Simulation summary

Within DFT-PBEsol, Y3ScGa2Se6 in Cm (+1.6% biaxial strain in the (100) plane) is found to have a mean atomic volume of 23.6 Å³ per atom.
Within DFT-PBEsol, orthorhombic intermetallic Ag2CuAl5 in #65 is found to have a mean atomic volume of 15.6 Å³ per atom.
Within SevenNet-0 (machine-learned potential), trigonal intermetallic Co2Sn3 in #164 is found to have a mean atomic volume of 18.3 Å³ per atom.
Within WC, trigonal intermetallic ZrTaNb in #156 (-1.2% biaxial strain in the (0001) plane) is found to have a mean atomic volume of 18.7 Å³ per atom.